Within MACE-MPA-0 (machine-learned potential), ordered Hg0.25Zn0.75S0.25Se0.75 (P3m1) is found to have an arithmetic mean of the Voigt and Reuss shear moduli of 20.29 GPa, a Young's modulus E in the Hill approximation of 54.02 GPa, an elastic tensor component C11 of 78.59 GPa, an elastic tensor component C12 of 40.08 GPa, an elastic tensor component C13 of 34.42 GPa and an elastic tensor component C33 of 108.1 GPa. Mg5S4Se (C2/m) was studied in PBEsol, where its arithmetic mean of the Voigt and Reuss shear moduli equals 52.20 GPa, its Young's modulus E in the Hill approximation equals 127.0 GPa, its VRH Poisson's ratio equals 0.217, its polycrystalline longitudinal elastic wave velocity vl equals 6.892 km/s and its shear sound speed (polycrystalline) equals 4.144 km/s. Within SevenNet-l3i5 (machine-learned potential), Ba2TiPbO6 (Amm2) is found to have an arithmetic mean of the Voigt and Reuss shear moduli of 57.51 GPa, a Young's modulus E in the Hill approximation of 142.3 GPa, a VRH Poisson's ratio of 0.237, a polycrystalline longitudinal elastic wave velocity vl of 4.951 km/s, a shear sound speed (polycrystalline) of 2.907 km/s and a Debye temperature (elastic) of 386.7 K. ordered InSe0.5S0.5 (R3m) was studied in PBEsol, where its arithmetic mean of the Voigt and Reuss shear moduli equals 19.66 GPa, its Young's modulus E in the Hill approximation equals 51.37 GPa, its elastic tensor component C11 equals 76.22 GPa, its elastic tensor component C12 equals 33.69 GPa, its elastic tensor component C13 equals 28.22 GPa and its elastic tensor component C33 equals 66.66 GPa. Within PBEsol, Zn8S3SeTe4 (P3m1) is found to have an arithmetic mean of the Voigt and Reuss shear moduli of 26.36 GPa, a Young's modulus E in the Hill approximation of 68.78 GPa, an elastic tensor component C11 of 95.02 GPa, an elastic tensor component C12 of 42.41 GPa and an elastic tensor component C13 of 34.14 GPa. Within PBEsol, Pb2CdSnTe4 (R3m) is found to have an arithmetic mean of the Voigt and Reuss shear moduli of 19.35 GPa, a Young's modulus E in the Hill approximation of 51.18 GPa, an elastic tensor component C11 of 74.22 GPa, an elastic tensor component C12 of 33.42 GPa, an elastic tensor component C13 of 38.20 GPa and an elastic tensor component C33 of 65.18 GPa. Within PBEsol, GaAlIn3BAs6 (Cm) is found to have an arithmetic mean of the Voigt and Reuss shear moduli of 33.48 GPa, a Young's modulus E in the Hill approximation of 85.88 GPa, a highest phonon frequency at q = 0 for the cell used in the calculation of 583.3 cm^-1, an energy relative to the composition-weighted average of GaAl4BAs6 and GaIn4BAs6 in their Cm forms of -12.64 meV atom⁻¹, a VRH Poisson's ratio of 0.283 and an estimated Vickers hardness (empirical correlation) of 5.055 GPa. Within PET-MAD-S 1.6 (machine-learned potential), ordered Mg0.75Zn0.25S0.5Te0.5 (Pmm2) is found to have an arithmetic mean of the Voigt and Reuss shear moduli of 19.77 GPa, a Young's modulus E in the Hill approximation of 52.03 GPa, a VRH Poisson's ratio of 0.316, a polycrystalline longitudinal elastic wave velocity vl of 4.545 km/s, a shear sound speed (polycrystalline) of 2.357 km/s and a Debye temperature (elastic) of 262.8 K.